Calculations on a C atom (in C6H13O3V; bonded to H, O and 2 C) of the adsorbed product of the step O-VO(OiPr)2* + H → O-VO(OiPr)(OCMe2)* + H2 (earlier: VO(OiPr)3 binds at O-H and loses OiPr as iPrOH) on SiO2(101) (α-cristobalite, single SiOH: 4.9 nm⁻²) (coverage = 0.61/nm2) with r2SCAN on r2SCAN+rVV10 geometries (remark: the product may have lower forms) yield an atoms-in-molecules (AIM) charge on C in the ground state of 0.56 e, a final-state partial charge on C from Bader analysis, including the charge of the core hole of -0.55 e and an adsorbate Bader electron gain in the core-hole state (overstates charge transfer) of 0.11.

Calculations on a C atom (in C2H5Ga; bonded to 2 H, C and Ga) of reacted GaEt3 (split into C2H5Ga (on Ta), C2H5 (on Ta), C2H4 (on Ta) and H (on Ta)) on clean Ta(110) surface (coverage = 0.81/nm2) with r2SCAN on r2SCAN+rVV10 geometries (remark: other products may be lower; a charge-transfer final state, so the main line may lie higher) yield a final-state partial charge on C from Bader analysis, including the charge of the core hole of -1.16 e and an adsorbate Bader electron gain in the core-hole state (overstates charge transfer) of 0.83.

With r2SCAN on r2SCAN+rVV10 geometries, we obtain for a C atom (in C6H17HfN2O; bonded to 3 H and C; one of 2 alike) of the adsorbed product of the step O-Hf(NEtMe)3* + H2O → O-Hf(NEtMe)2(OH)* + HNEtMe (earlier: Hf(NEtMe)4 binds at O-H and loses NEtMe as HNEtMe) on amorphous HfO2 surface with OH at an areal density of 6.7 nm⁻² (coverage = 0.84/nm2) (remark: one small patch, and a learned potential made the glass; the product may have lower forms) an atoms-in-molecules (AIM) charge on C in the ground state of 0.11 e, a final-state partial charge on C from Bader analysis, including the charge of the core hole of -1.07 e, an adsorbate Bader electron gain in the core-hole state (overstates charge transfer) of 0.10 and an initial-state C 1s CLS range over like atoms (max − min) of 0.20 eV.

Calculations on a C atom (in CF2; bonded to 2 F, and to N and Si of the surface) of reacted CF2 (inserted into a surface Si-N bond) on amorphous Si2N2O surface with NH2, OH and NH densities of 1.7, 3.4 and 3.4 nm⁻², respectively (coverage = 0.85/nm2) with r2SCAN on r2SCAN+rVV10 geometries (remark: one small patch, and a learned potential made the glass; the surface is metastable, as it has a lower form; other products may be lower) yield an atoms-in-molecules (AIM) charge on C in the ground state of 0.96 e, a final-state partial charge on C from Bader analysis, including the charge of the core hole of 0.25 e and an adsorbate Bader electron gain in the core-hole state (overstates charge transfer) of 0.96.